DFT results

formula, space group, system, theory, remark, result, measured
orthorhombic BaSrPdAg3Ga4, I2_12_12_1, +3% uniaxial strain along [001], hybrid DFT (HSE06), -, N(E) within ~0.4 eV of EF 0.453 states/eV per atom; total energy per atom referenced to zero strain 1.344 meV per atom; longitudinal stress in uniaxial tension (+) or compression (−) 0.443 GPa, -
C7H6N2, P21, at 0.5 GPa, HSE06+D3, -, CBM effective mass 2.72 m_e, -
InAl5As3P3, P3m1, -2.25% uniaxial strain along [11-20], hybrid DFT (HSE06), -, theoretical E_gap 1.0 eV, -
CoNi2Cd, P4/mmm, -, DFT-PBEsol, -, heat of formation 0.1 eV atom⁻¹, -
tetragonal ZrTiS4, I-4, -, DFT-PBEsol, without LO-TO splitting, highest Γ-point phonon frequency 412 cm⁻¹, -
monoclinic Li2MgSnS4, Pc, -, HSE06@PBE, -, theoretical E_gap 3.6 eV, -
LaB6, Pm-3m, -, PET-OMat-S (machine-learned potential), -, compression modulus 172 GPa, "bulk modulus = 163.2 GPa (single crystal, 300 K, derived from measured elastic constants, sound velocity)"
monoclinic Ba2Rh2Zn, C2/c, -, DFT (r2SCAN), -, theoretical E_gap 0.0 eV, -
double perovskite LiLa2TaO6, -, at 3 GPa, DFT (r2SCAN), -, CBM effective mass 2.07 m_e, -
MgGa6Al, P4/mmm, at 5 GPa, r2SCAN+rVV10, -, N(E) within ~0.2 eV of EF 0.333 states/eV per atom, -
triclinic C12H14N4O6Hg, P-1, -, rVV10, doubtful, harmonic average of the effective mass of holes over crystal directions 3.610 m_e, -
rhombohedral Hf2Cr3Fe, R-3m, -, optPBE-vdW, -, magnetic moment per atom 0.1 Bohr magnetons per atom, -
monoclinic Zn4S2SeTe, Pm, -, hybrid DFT (HSE06), -, minimum distance from Se to its nearest neighbors 2.424 Å; longest Se–X distance (X = first-shell neighbor) 2.503 Å, -
triclinic AlGaP2Te4Se4, P1, +0.5% uniaxial strain along [100], GLLB-SC, -, CBM effective mass 0.66 m_e, -
CrPt2Ni, I-4m2, -, SevenNet-l3i5 (machine-learned potential), -, compression modulus 181 GPa, -
tetragonal Au6Si, P4/mmm, -, AM05, -, cell volume per atom 17 Å³/atom, -